Q: What does CCSD(T)//ωB97X-D3(BJ) give for the gas-phase dissociation tBuNH2 → CH3C(CH2)(CH3)NH2 + H (parent molecule: tert-butylamine) (remark: not checked against measurements)?
A: The bond dissociation energy at 0 K is 4.32 eV.

Q: What does RPBE//rev-vdW-DF2 give for the reaction Si2H6* + F* → SiH3SiH2* + HF* on Ir(111) precovered with 11.6 F per nm² (1.03 nm² cell) (remark: a pose with a barely broken bond is lower; an adsorbate has partly split; an adsorbed state may be short-lived; it may split as it lands; only an estimate, as no saddle converged)?
A: The activation barrier from the separately adsorbed reactants is 0.52 eV.

Q: What does rev-vdW-DF2 give for Pt in place of one Al atom in the top plane of the Al/Ru-terminated RuAl(110) surface?
A: The height of Pt above the clean surface's top atoms is 0.10 Å, the displacement of Pt from the lattice site is 0.10 Å, the distance from Pt to the nearest Ru is 2.64 Å, the distance from Pt to the nearest Al is 2.94 Å, the Bader charge of Pt is -0.61 e and the largest displacement of a host atom is 0.09 Å.

Task: estimate the HSE06 on r2SCAN+rVV10 geometries result for an isolated slab with 6 metal-atom layers built from bulk ferroelectric Pca21 ZrO$_2$ in the (100) orientation (polar axis: c, biaxial strain: +3%, adsorbates: none) (remark: not checked against measurements).
Answer: energy of the equally strained crystal that it was cut from relative to the bulk monoclinic (P21/c) phase without strain 153.9 meV per cation

Q: What does r2SCAN+rVV10 give for wurtzite GaN with Sc on 33.3% of the cation sites ((0001) film at -2% biaxial strain, one quasi-random Ga32Sc16N48 cell)?
A: The volume per cation site is 23.97 Å³, the c/a ratio is 1.638, the mean internal parameter u is 0.3776 and the mean in-plane stress (positive if tensile) is -6.3 GPa.

Task: estimate the RPBE//rev-vdW-DF2 result for the reaction H2O* → OH* + H* on Ru(10-15) precovered with 13.3 O per nm² (1.35 nm² cell) (remark: the layer rearranges into a higher form than its reference, and a lower one may exist; the barrier may be too high, as the path starts above the reactants' lowest state; the search may have missed a lower arrangement of the layer).
Answer: reverse activation barrier from the separately adsorbed products 0.47 eV

Task: estimate the DFT-r2SCAN result for a Ga atom (bonded to 3 O; to 4 O without the defect; 1.74 Å from the defect) at an O vacancy (charge 0; the missing O was bonded to 2 In and 1 Ga; nearest metals In at 1.7 Å, Ga at 1.7 Å, In at 1.8 Å, Zn at 3.4 Å and In at 3.8 Å) in low-density amorphous structure of InGaZnO$_4$ at 4.75 grams per cubic centimetre (remark: such values missed their lab check; a learned potential made the glass).
Answer: quadrupole coupling C_Q of ⁷¹Ga 21.4 MHz and field-gradient asymmetry η 0.12

Q: What does r2SCAN+rVV10 give for NH3 adsorbed on a full inhibitor layer of acetic acid (bound by AcOH + OH* → C2H3O2* + H2O; 0.7 per nm²) on methyl-functionalized amorphous SiO$_2$ (model of SiOCH) with 2.8 Si-CH$_3$/nm² and 1.4 OH/nm² (1.45 nm² of surface per supercell) (remark: one patch of a glass that a learned potential made; the slab may have a lower form)?
A: The change in the cell's dipole moment on adsorption (positive if its positive end points outward) is 0.19 e Å, the zero-point correction to the adsorption energy is 0.15 eV and the harmonic entropy of adsorption (250 °C, 1 bar) is -159 J/(mol K).

Task: estimate the r2SCAN+rVV10//rev-vdW-DF2 result for the reaction CH3CC* → CH2CC* + H* on Al/Ir-terminated IrAl(110) (remark: not checked against measurements).
Answer: reaction energy (each species adsorbed separately) 0.01 eV

Task: estimate the CCSD(T)//ωB97X-D3(BJ) result for the AlBrI + Br⁻ channel of DEA to gaseous AlBr$_2$I (remark: not checked against measurements).
Answer: thermochemical threshold energy at 0 K 0.90 eV

Q: What does HSE06-D3(BJ)//r2SCAN+rVV10 give for the reaction BH2* → BH* + H* (decomposition of an adsorbed fragment; the group's H moves to a surface Ge atom that is three or more bonds from its site, and its B atom bonds to a surface Ge atom that is two bonds from its site) at the two atoms of one dimer (Ge-BH2 and Ge-H) on otherwise clean Ge(001)-2×1 (2.56 nm² cell) (remark: r2SCAN+rVV10 missed its lab check on barriers; a state with two lone dangling bonds may have a lower, spin-polarized form; the surface rearranged as it relaxed)?
A: The activation barrier is 2.14 eV and the reverse barrier is 1.47 eV.

Q: What does DFT-r2SCAN give for the N$_\text{i}$ defect in 4H-carborundum (P6$_3$mc) (4H polytype, charge 0, Cs symmetry, local vibrational mode: the highest of 4, mainly a stretch of C-N)?
A: The isotope shift of the harmonic wavenumber (¹⁵N in place of ¹⁴N at the defect's N) is -20.7 cm-1 and the isotope shift of the harmonic wavenumber (¹³C in place of ¹²C at a C 1.38 Å from the defect's N) is -26.8 cm-1.

Task: estimate the B2GP-PLYP-D3(BJ)//ωB97X-D3(BJ) result for the gas-phase dissociative electron attachment e⁻ + HfI(NMe2) → Hf(NMe2) + I⁻ (remark: not checked against measurements).
Answer: thermochemical threshold energy at 0 K 0.93 eV

Task: estimate the rev-vdW-DF2 result for CH$_3$NC(CH$_3$)NC adsorbed on CoSi(100) exposing both Co and Si atoms.
Answer: shortest bond from adsorbate C to surface Co 1.76 Å, shortest bond from adsorbate N to surface Co 1.97 Å, longest C-N bond length within the adsorbate 1.47 Å and C-C bond length within the adsorbate 1.51 Å

Task: estimate the DFT-HSE06 result for the P$_\text{Al}$ defect in α-aluminum(III) oxide (μ$_{tot}$(q = -1) = 1 μB, μ$_{tot}$(q = -2) = 0 μB).
Answer: mass-weighted displacement ΔQ between the charge states (-1/-2) 3.11 amu^½ Å and largest displacement of an atom between the charge states (-1/-2) 0.47 Å

Task: estimate the rev-vdW-DF2 result for CH$_3$C(C)C(CH$_2$)CH$_3$ on CsCl-structured RuSi(110), mixed Ru/Si termination.
Answer: net Bader charge on the adsorbate -1.55 e, work function change on adsorption (one adsorbate per 0.97 nm²) -0.93 eV and highest harmonic wavenumber of the adsorbate 3029 cm-1